crystal  space group  case  method  remark  result
niobium disilicide  P6_222  unsupported nanowire of diameter 0.97 nm with its axis along [10-10], made, 42-atom Nb14Si28 repeat unit  PBEsol + non-self-consistent spin-orbit coupling on rescaled r²SCAN geometries  -  DOS at EF 0.401 states/(eV atom)
Au  Fm-3m  free-standing 2.05 nm diameter [110] nanowire, 55 atoms per repeat  PBEsol on rescaled r²SCAN geometries  -  DOS at EF 0.298 states/(eV atom)
Mo3Al  Pm-3n  random distribution of interstitial oxygen, 3.1 for every 100 atomic sites of the perfect crystal  DFT (PBEsol)  -  DOS at EF 0.48 states/(eV atom)
elemental tantalum  Im-3m  randomly distributed substitutional Rh on Ta sites, 3.0 for every 100 atomic sites of the perfect crystal  DFT (PBEsol)  -  DOS at EF 1.1 states/(eV atom)
nickel monosilicide  Pnma  randomly distributed substitutional Sn on Si sites, 24% of Si sites, equivalent to 12.0 per 100 total lattice sites  r²SCAN on PBEsol geometries  -  DOS at EF 0.28 states/(eV atom)
nickel monoaluminide  Pm-3m  randomly distributed substitutional W on Al sites, 12% of Al sites, equivalent to 6.1 per 100 total lattice sites  r²SCAN on PBEsol geometries  -  DOS at EF 0.45 states/(eV atom)
trimolybdenum silicide  Pm-3n  random distribution of interstitial oxygen, 12.0 for every 100 atomic sites of the perfect crystal  r²SCAN on PBEsol geometries  the interstitials may not be on their most stable site  DOS at EF 0.50 states/(eV atom)
copper dialuminide  I4/mcm  randomly distributed substitutional Ge on Al sites, 18% of Al sites, equivalent to 11.9 per 100 total lattice sites  LDA on PBEsol geometries  -  DOS at EF 0.29 states/(eV atom)
Ru2Al3  I4/mmm  unsupported nanowire of diameter 1.09 nm with its axis along [110], made, 30-atom Al18Ru12 repeat unit  PBEsol + non-self-consistent spin-orbit coupling on rescaled r²SCAN geometries  functionals differ widely on its moments; its moments gain little, and may vanish with more k-points  DOS at EF 0.548 states/(eV atom)
Pt2Si  I4/mmm  free-standing 0.7 nm thick (001) film, 5 atomic layers, both faces Si-terminated  PBEsol on rescaled r²SCAN geometries  -  DOS at EF 0.420 states/(eV atom)
Cu3Al  Pmmn  free-standing 0.77 nm diameter [010] nanowire, with the a axis shorter than b, 20 atoms per repeat, as Al5Cu15  PBEsol on rescaled r²SCAN geometries  -  DOS at EF 0.489 states/(eV atom)
palladium monosilicide  Pnma  suspended (100)-oriented film, 1.12 nm in thickness,, 16-atomic-layer slab, Si-terminated on both sides, unrelaxed spacing of 0.97 Å to the subsurface Pd layer  r2SCAN meta-GGA  -  DOS at EF 0.336 states/(eV atom)
hafnium(III) nitride  Fm-3m  suspended (110)-oriented film, 1.75 nm in thickness,, 11-atomic-layer-thick film  PBEsol on rescaled r²SCAN geometries  -  DOS at EF 0.358 states/(eV atom)
molybdenum  Im-3m  suspended (111)-oriented film, 1.18 nm in thickness,, thickness: 13 atomic layers, adsorbate: H (ordered, top side only), coverage: 5.8 atoms/nm²  PBEsol on rescaled r²SCAN geometries  -  DOS at EF per conductor atom 0.689 states/(eV atom)
titanium disilicide  Fddd  randomly distributed substitutional Zn on Si sites, 9% of Si sites, equivalent to 6.2 per 100 total lattice sites  LDA on PBEsol geometries  -  DOS at EF 0.50 states/(eV atom)
elemental rhodium  Fm-3m  suspended (110)-oriented film, 1.21 nm in thickness,, thickness: 9 atomic layers, adsorbate: H (ordered, top side only), coverage: 9.8 atoms/nm²  RPBE on rescaled r²SCAN geometries  functionals differ widely on its moments  DOS at EF per conductor atom 1.51 states/(eV atom)